Computed values

compound  symmetry  functional  result
orthorhombic K₃Mn₂H₂Cl₅  Immm  r2SCANh  largest atomic moment 3.91 μB; magnetisation 0.00 T; lead of parallel spins over the best other order -40 meV per magnetic atom
trigonal Ce₁₁BiO₂₄  P-3m1  DFT (r2SCAN)  formation energy -3.47 eV/atom